YIn3Cl6 [R-3, rhombohedral]; r2SCAN+rVV10; total magnetic moment per atom: 0.00 Bohr magnetons per atom
Cs4HgBiP [R3m, rhombohedral]; PBE; volume per atom: 53.0 Å3/atom
TlPaS3 [Fd-3m, cubic]; HSE06; calculated bandgap: 2.08 eV
Ca2Lu2S5 [Amm2, orthorhombic]; r2SCAN+rVV10; E_f: -2.36 eV atom⁻¹